FeRh4Zn2Ge in P4/mmm | r²SCAN | interband ε2 averaged over 800–2500 nm 25
GdPd in Cmcm | r²SCAN | interband ε2 averaged over 800–2500 nm 24
TaMo7 in Pmmm | r²SCAN | interband ε2 averaged over 800–2500 nm 29
Sr2Sc2Bi2P in I4/mmm | r2SCAN+rVV10 | interband ε2 averaged over 800–2500 nm 7.4